Simulation summary

Crystal & Symmetry & Theory & Result \\
\hline
Ba₂RhPtIn₄ & Amm2 & DFT (r2SCAN) & Fermi-level density of states g(E_F) in the presence of SOC 0.45 per eV per atom \\
Ni15PdSb4 & P4/mmm & DFT (r2SCAN) & Fermi-level density of states g(E_F) in the presence of SOC 0.71 per eV per atom \\
La₃Mg₃IrPt₂ & P6̄2m & DFT (r2SCAN) & Fermi-level density of states g(E_F) in the presence of SOC 0.70 per eV per atom; cohesive energy E_c including the spin-orbit interaction 4.54 eV/atom \\
AgCu₂AsTe₄ & I4̄2m & r2SCAN+rVV10 & Fermi-level density of states g(E_F) in the presence of SOC 0.14 per eV per atom \\
HfNbGe & Pnma & DFT (r2SCAN) & Fermi-level density of states g(E_F) in the presence of SOC 0.47 per eV per atom \\
NaAu₄Ga₂ & P2₁/c & DFT (r2SCAN) & Fermi-level density of states g(E_F) in the presence of SOC 0.21 per eV per atom \\
PdAuSn2 & P-3m1 & DFT (r2SCAN) & Fermi-level density of states g(E_F) in the presence of SOC 0.33 per eV per atom \\
Ta4Nb2W3 & P-3m1 & DFT (r2SCAN) & Fermi-level density of states g(E_F) in the presence of SOC 0.96 per eV per atom; cohesive energy E_c including the spin-orbit interaction 7.34 eV/atom \\
Ca₂PdPtGe₄ & Amm2 & DFT (r2SCAN) & Fermi-level density of states g(E_F) in the presence of SOC 0.29 per eV per atom \\
Na₆Au₂Ga & R3̄m & DFT (r2SCAN) & Fermi-level density of states g(E_F) in the presence of SOC 0.40 per eV per atom \\
Sc₆Cu₂Au & Immm & DFT (r2SCAN) & Fermi-level density of states g(E_F) in the presence of SOC 0.78 per eV per atom \\
CaAg₂TeS₄ & Imma & DFT (r2SCAN) & Fermi-level density of states g(E_F) in the presence of SOC 0.06 per eV per atom \\